First-principles data

At the DFT-LDA level, charge-compensated Al-doped tetragonal Hf₀.₅Zr₀.₅O₂ (P42/nmc) with Al on 6.25% of cation sites and vacancies on 1.56% of O sites (in-plane lattice fixed to the polar phase's (001) plane at -3% biaxial strain, most stable orientation of this phase, one Hf₁₅Zr₁₅Al₂O₆₃ special quasirandom structure) (remark: the same calculation in r2SCAN+rVV10 missed its lab check) shows a mean static dielectric constant at fixed strain of 36.2, a static dielectric constant ε33 along the film normal (fixed strain, 4-fold axis along the normal) of 19.1, a smallest principal value of εr^S (static) of 19.1, an ε2^S (static, ε1^S ≤ ε2^S ≤ ε3^S, principal values) of 36.9 and a highest principal component of the static clamped-strain permittivity of 52.6.